Computed values

gas-phase dissociative electron attachment e⁻ + SnMe(vinyl) → SnMe⁻ + C2H3 by B2GP-PLYP-D3(BJ)//ωB97X-D3(BJ) (remark: not checked against measurements) => thermochemical threshold energy at 0 K 1.98 eV